Calculated properties

When a gain peak (mostly the O-H stretch of hydrogen-bonded OH bonded to Si) in the infrared difference spectrum (after less before, reacting groups only, field normal to the surface, 20 cm-1 line width) of the step O-H* + Hf(MeCp)2Me(OMe) → O-Hf(MeCp)Me(OMe)* + MeCpH on α-cristobalite SiO2(101) with 4.9 single silanols per nm² (1.6 nm² cell) is calculated with r2SCAN+rVV10 (remark: not checked against measurements; the product may have lower forms), the infrared intensity gained (per cell, as that of one line of the same height) is 310 km/mol.

We ran r2SCAN+rVV10 on a gain peak (mostly the symmetric C-H stretch of CH3 bonded to N) in the infrared difference spectrum (after less before, reacting groups only, field normal to the surface, 20 cm-1 line width) of the step Ti(NMe2)4 → Ti(NMe2)3* + NMe2* on Ru(0001) covered by a quarter monolayer of hcp-hollow O in a (2×2) structure (supercell cross-section 1.0 nm²) (remark: not checked against measurements; the product may have lower forms) and found that its infrared intensity gained (per cell, as that of one line of the same height) is 65 km/mol.